Computed values

Task: estimate the HSE06 result for monoclinic Lu(SeO3)F (P21/c).
Answer: ε∞ 3.32, n 1.82, birefringence Δn 0.145, sub-gap reflectivity R 0.085 and electronic polarisability 8.09 Å³ per formula unit

Q: What does HSE06 give for orthorhombic Ca2VO4 (Pbam)?
A: The ε∞ is 4.16, the n is 2.04, the birefringence Δn is 0.165, the sub-gap reflectivity R is 0.117 and the electronic polarisability is 10.2 Å³ per formula unit.

Q: What does r2SCAN give for monoclinic Ba2SiO4 (P21/m)?
A: The ε∞ is 3.05, the ionic permittivity is 8.07, the n is 1.75, the birefringence Δn is 0.023, the sub-gap reflectivity R is 0.074 and the electronic polarisability is 12.1 Å³ per formula unit.
Experimentally, Ba2SiO4 (Pnma) has a refractive index of 1.83 (at 589 nm, greatest principal value).

Task: estimate the r2SCAN result for triclinic Y3BiO7 (P-1).
Answer: ε∞ 4.46, ionic permittivity 13.1, n 2.11, birefringence Δn 0.066, sub-gap reflectivity R 0.128 and electronic polarisability 19.5 Å³ per formula unit

Q: What does HSE06 give for Na2MgSi5O12 (P2/c)?
A: The ε∞ is 2.68, the n is 1.64, the birefringence Δn is 0.014, the sub-gap reflectivity R is 0.059 and the electronic polarisability is 17.5 Å³ per formula unit.

Q: What does HSE06 give for anatase HfO2 (I41/amd)?
A: The ε∞ is 3.65, the n is 1.91, the birefringence Δn is 0.014, the sub-gap reflectivity R is 0.098 and the electronic polarisability is 4.71 Å³ per formula unit.
In experiments on HfO2 (phase not stated), the electronic permittivity is 4 (from refractive index squared) and the refractive index is 2.08 (at 600 nm, 298 K).

Task: estimate the HSE06 result for cubic SnV2O7 (Pa-3).
Answer: ε∞ 3.30, n 1.82, birefringence Δn 0.000, sub-gap reflectivity R 0.084 and electronic polarisability 17.5 Å³ per formula unit

Q: What does r2SCAN give for chalcopyrite BeSiN2 (I-42d)?
A: The ε∞ is 4.29, the ionic permittivity is 3.98, the n is 2.07, the birefringence Δn is 0.009, the sub-gap reflectivity R is 0.122 and the electronic polarisability is 4.15 Å³ per formula unit.